DFT results

silicon (100)-(2×1) surface passivated with one OH and one H per dimer, OH groups in a line on one side of the dimer row, reaction O-H* + GaMe3 → O-GaMe2* + CH4 (first ligand exchange), 1.18 nm² supercell; r2SCAN+rVV10; zero-point vibrational energy (ZPVE) correction to the barrier height, measured from the adsorbed state: -0.10 eV; ΔE_ZPE of the TS with respect to the separated reactants: -0.05 eV; ZPE correction to the adsorption energy of the unreacted adsorbed state: 0.05 eV; change in the reaction energy on including ZPE, for separated reactants going to separated products: 0.03 eV